Computed values

- O9 Ti5 in #8: r2SCAN formation energy from the elements -3.23 eV/atom; vs experiment: O9 Ti5 (P-1): formation enthalpy -4319.5 kJ/mol (298 K)
- Rb2SrB3CN2 in C2: r2SCAN+rVV10 formation energy from the elements -0.70 eV/atom
- B15 C24 N13 in #174: r2SCAN formation energy from the elements -0.66 eV/atom
- K1 Se4 Zr2 in #62: r2SCAN+rVV10 formation energy from the elements -1.60 eV/atom
- Ag1 Au1 Se1 in #12: r2SCAN formation energy from the elements -0.12 eV/atom
- BaBON in R3c: HSE06 formation energy from the elements -1.96 eV/atom
- N3 Sc1 Zr2 in #164: r2SCAN formation energy from the elements -2.04 eV/atom
- CsSn3Se6 in P-31m: r2SCAN+rVV10 formation energy from the elements -0.64 eV/atom
- Pb3 Te7 W2 in #1: r2SCAN+rVV10 formation energy from the elements -0.25 eV/atom
- CoZn3 in P63/mmc: r2SCAN+rVV10 formation energy from the elements -0.01 eV/atom
- Ce7Y2Pt2Pa2O24 in Immm: r2SCAN formation energy from the elements -3.43 eV/atom
- Cu1 K2 O8 V2 in #18: r2SCAN+U formation energy from the elements -1.86 eV/atom